{"formula": "hexagonal GaN", "case": "Fe–Li defect pair (Fe_Ga–Li_Ga), spin-5/2 center with charge -2, near-Cs symmetry", "xc": "DD-PBE0 on HSE06 geometries", "net unpaired spin on all iron atoms combined [electrons]": 4.04, "net unpaired spin on all gallium atoms combined [electrons]": 0.12, "net unpaired spin on all lithium atoms combined [electrons]": 0.01, "net unpaired spin on all nitrogen atoms combined [electrons]": 0.83}